Simulation summary

Compound	System	Theory	Remark	Formation energy of an Al vacancy, E_f^vac [eV]	Self-interstitial formation energy in Al [eV]
Al self-diffusion along the coincidence interface of Al(111) with Ti-terminated TiN(111)	13:12 coincidence cell, rotation angle 16.1°, TiN strained by -1.7% and -1.7%	GGA-PBEsol	the same calculation in r2SCAN missed its lab check; an idealized interface	0.65	1.61
Al self-diffusion along the Σ5 (310)[001] symmetric tilt boundary in fcc Al	-	RPBE	the same calculation in r2SCAN missed its lab check	0.54	0.36